Simulation summary

compound, symmetry, case, experimental value, method, remark, result
Ag4Cl2IBr, "I-4, tetragonal", -, -, PET-OMAD-S (machine-learned potential), -, Hill shear modulus 3.78 GPa; Young's modulus E in the Hill approximation 10.95 GPa; frequency of the highest optical mode at Γ in the computed cell 190.0 cm-1; alloy formation enthalpy from the I-42d parent compounds Ag2ClBr and Ag2ClI -0.240 meV/atom; Poisson's ratio from the Hill-averaged bulk and shear moduli 0.449; longitudinal acoustic velocity (polycrystalline average) 2.795 km s⁻¹
BaCu2SnSe4 (CBTSe), "Ama2, orthorhombic", "vanadium substituting for Sn, 1/4 substitution", -, r²SCAN+D3(BJ)-ATM, -, total spin moment m_s of the cell 1 Bohr magnetons; largest on-site spin moment 1.485 Bohr magnetons
AgIn5S4Se4, "P-42m, tetragonal", "neutral In vacancy (next to 4 S), 28-atom supercell", -, r²SCAN, -, mean outward NN displacement Δr around the defect 0.063 Å; largest host-atom relaxation distance 0.132 Å
Sc5S2, C2/c, "(100) surface, 14.5 Å film", -, r²SCAN, -, WF 3.5 eV
anti-bixbyite magnesium nitride, -, -, band gap = 2.8 eV (anti-bixbyite), PBEsol, -, calculated width of the largest electronic gap close to E_F 1.583 eV; calculated occupied-unoccupied gap 1.583 eV
V3Mo8, "C2/m, monoclinic", "(100)-oriented surface, 14.1 Å thin film", -, PBEsol, -, surface formation energy 3.4 J m⁻²
Mn2ZrGe2, "I4/mmm, tetragonal", "(100)-oriented surface, 7.5 Å thin film", -, r²SCAN+rVV10, -, mean density of states in a window of roughly ±0.2 eV centred on E_F 0.539 states/eV per atom; electron spin polarization in an energy window around E_F -17.02 %; largest on-site spin moment 4.099 Bohr magnetons
HfSnO4, P2/c, "(001) surface, 10.5 Å film", -, HSE06, -, nearest-neighbor distance averaged over all atoms 2.001 Å; film thickness measured between the outermost atomic centers 9.519 Å; separation of the closest pair of atoms 1.937 Å
tetragonal lead titanate, -, "Au substituting for Ti, 1/8 substitution", -, r²SCAN, doubtful, calculated width of the largest electronic gap close to E_F 0.762 eV
Sr2AgGa, "P21/m, monoclinic", "Ba substituting for Sr (next to 4 Ag and 3 Ga), 1/16 substitution", -, r²SCAN+SOC, doubtful: it includes the strain energy of another functional's geometry, substitutional energy 0.1 eV
Sr3In2Sn2, Immm, "(100) surface, 11.4 Å film", -, PBEsol, -, WF 3.7 eV
Mg5HfAu6, C2/m, "(100) surface, 13.9 Å film", -, SG4, -, WF 4.0 eV
GaAl2N2As, "P3m1, trigonal", "neutral antisite N on the As sublattice (site 2 of 2), 48-atom supercell", -, LDA, -, mean density of states in a window of roughly ±0.4 eV centred on E_F 0.101 states/eV per atom
rhombohedral BiAlO3, -, "vanadium substituting for Al, 12.5% V-doped", -, B3PW91, "doubtful: the run may have ended in a false, metastable or unconverged electronic or spin state", calculated width of the largest electronic gap close to E_F 1.368 eV; calculated occupied-unoccupied gap 0.000 eV
ScGa3Al2N6, "R3, rhombohedral", "neutral Al vacancy (site 1 of 2), pure-element reservoirs, 48-atom supercell", -, HSE06, doubtful: it includes the strain energy of another functional's geometry, defect formation enthalpy ΔH_f 9.8 eV
Sc2Rh3Sn2, "R3m, rhombohedral", -, -, TM, -, mean density of states in a window of roughly ±0.4 eV centred on E_F 0.432 states/eV per atom
Y3PtAl3Si2, "P-62m, hexagonal", "neutral antisite Y on the Al sublattice, 27-atom supercell", -, TM, -, mean density of states in a window of roughly ±0.4 eV centred on E_F 0.425 states/eV per atom
Cr4AgZnS8, I-4m2, "neutral Ag-on-Cr antisite, 28-atom cell", -, vdW-DF-C09, -, mean density of states in a window of roughly ±0.4 eV centred on E_F 0.421 states/eV per atom; electron spin polarization in an energy window around E_F 58.20 %; total spin moment m_s of the cell 17.5 Bohr magnetons; largest on-site spin moment 2.681 Bohr magnetons
ε-Ti2N, P42/mnm, "(110) surface, 6.9 Å film", -, PBEsol, -, WF 3.6 eV
SrPdAgAs2, "P4/nmm, tetragonal", "(100)-oriented surface, 6.6 Å thin film", -, MS-B86bl, -, WF 4.0 eV
211 MAX phase Ta2AlC, -, "Ni substituting for Al, 1/8 substitution", -, SevenNet-l3i5 (machine-learned potential), -, substitutional energy 1.3 eV
Cd4Zn4Te3S5, "Cm, monoclinic", -, -, PBEsol, -, electron band mass 0.10 m₀
SrSnGeO5, "C2/c, monoclinic", -, -, vdW-DF-cx, -, calculated width of the largest electronic gap close to E_F 2.654 eV; calculated occupied-unoccupied gap 2.654 eV
monoclinic aluminum niobate, "C2/m, monoclinic", "Mn substituting for Nb, 1/6 substitution", -, TM, -, total spin moment m_s of the cell 2 Bohr magnetons; largest on-site spin moment 2.409 Bohr magnetons